beta-Si3N4, substitutional arsenic impurity at the nitrogen site (As_N), N(6h) site, +2 charge state, off-center As resembling an interstitial-vacancy pair by hybrid DFT (HSE06) => distance r(As–Si) to the 3rd nearest of the Si atoms adjacent to As or to its site before relaxation 2.76 angstrom, As–Si stretching force constant for the 3rd nearest Si among the neighbors of As and of its initial site 4.2 eV/Å²
Si, interstitial arsenic (As_i), net charge +1 e by DFT (r2SCAN) => As–Si distance (5th nearest Si atom) 3.03 angstrom, As–Si stretching force constant for the 5th nearest Si atom 0.8 eV/Å²